First-principles data

As2Se3 (C2/m), Zn-for-As substitution, Wyckoff letter i, multiplicity 4, bonded to 6 Se, mean bond length 2.68 Å; r²SCAN+rVV10 with HSE06 band edges + a hydrogenic model with r²SCAN's band mass (remark: this method missed its lab check); (−/0) CTL above the VBM 0.00 eV; (−/0) CTL below the CBM 1.06 eV
Bi adatom on a freestanding GaS monolayer; rev-vdW-DF2 (remark: such values missed their lab check); (+/2+) CTL above the VBM -0.67 eV; (+/2+) CTL below the CBM 3.10 eV; ε(+2/+1) vs. vacuum -7.12 eV; (0/+) CTL above the VBM 1.06 eV; (0/+) CTL below the CBM 1.37 eV; ε(+1/0) vs. vacuum -5.39 eV
YAG (Y3Al5O12) (Ia-3d), Ta-for-Y substitution; DD-RSH-CAM (remark: spin-orbit coupling matters here, and is left out; less sure for a partly filled d or f shell; the host's gap may be too wide); (+/2+) CTL above the VBM 4.51 eV; (+/2+) CTL below the CBM 3.58 eV; (0/+) CTL above the VBM 6.06 eV; (0/+) CTL below the CBM 2.03 eV
4H-SiC (P63mc), Ti-for-Si substitution, substitutional site 2a, coordination number 4 with C ligands, mean bond length at the site 1.88 Å; HSE06 (remark: less sure for a partly filled d or f shell; the host's gap may be too narrow; this method missed its lab check); (−/0) CTL above the VBM 2.95 eV; (−/0) CTL below the CBM 0.19 eV [experiment: SiC (4H, P63mc): defect level below the conduction band 0.17 eV (for Ti, acceptor, deeper of two Ti levels), defect level below the conduction band 0.12 eV (for Ti, acceptor)]
wurtzite GaN (P63mc), Li on Ga's site, in its lowest form at each charge; DD-r²SCAN (remark: not checked against measurements); (−/0) CTL above the VBM 0.89 eV; linear pressure coefficient of ε(0/-1) − E_VBM -7 meV/GPa; pressure derivative of the (0/-1) level depth below the conduction-band minimum 45 meV/GPa [experiment: GaN (P63mc): defect level above the valence band 0.75 eV (for Li, acceptor, approximate, from broad PL band assuming conduction band to acceptor recombination, photoluminescence)]
trigonal LiNbO3, Ti-for-Nb substitution; r²SCAN with HSE06 band edges (remark: less sure for a partly filled d or f shell; the host's gap is unsure; this method missed its lab check); (2+/3+) CTL above the VBM 0.94 eV; (2+/3+) CTL below the CBM 4.09 eV
single-atom Ge adsorbate on free-standing puckered GeSe monolayer; r²SCAN+rVV10 + spin-orbit coupling (remark: such values missed their lab check); (+/2+) CTL above the VBM -0.19 eV; (+/2+) CTL below the CBM 1.76 eV; ε(+2/+1) vs. vacuum -5.16 eV
Se_W point defect in 1L Janus WSSe (2H), free-standing; r²SCAN+rVV10 + spin-orbit coupling (remark: an unsure charge correction; such values missed their lab check); (2−/−) CTL above the VBM 2.15 eV; (2−/−) CTL below the CBM -0.57 eV; ε(-1/-2) vs. vacuum -3.28 eV
α-quartz SiO2, Bi-for-Si substitution, spin magnetic moments of 1 and 0 μB in charge states 0 and -1, respectively; HSE06; (−/0) CTL above the VBM 3.32 eV; (−/0) CTL below the CBM 4.50 eV
tetragonal perovskite BaTiO3, Ru-for-Ti substitution; G0W0@r²SCAN + r²SCAN relaxation energies (remark: the perfect host is probably unstable at 0 K; less sure for a partly filled d or f shell; a charge may not be stable; the host's gap is unsure; not converged with the cell's size; not checked against measurements); (2−/−) CTL above the VBM 2.39 eV
a vacancy of B beside an adatom of H in free-standing monolayer h-BN; rev-vdW-DF2 (remark: an unsure charge correction; such values missed their lab check); (2−/−) CTL above the VBM 4.92 eV; ε(-1/-2) vs. vacuum -1.05 eV
monoclinic Ga2O3, Ca-for-Ga substitution, lowest-energy configuration for each charge state; DD-r²SCAN (remark: not checked against measurements); (0/+) CTL above the VBM 1.11 eV; linear pressure coefficient of ε(+1/0) − E_VBM -3 meV/GPa; pressure derivative of the (+1/0) level depth below the conduction-band minimum 48 meV/GPa